Computed values

DFT-HSE06 gives wallisite TlPbCuAs₂S₅ a theoretical least direct gap of 2.29 eV and a theoretical band gap with spin-orbit coupling of 2.00 eV.